r²SCAN run on orthorhombic KFeSe₂ (Cmc2₁, No. 36) finished: density = 2.92 g/cm³, energy above competing phases = 135 meV/atom, cohesive energy = 3.44 eV/atom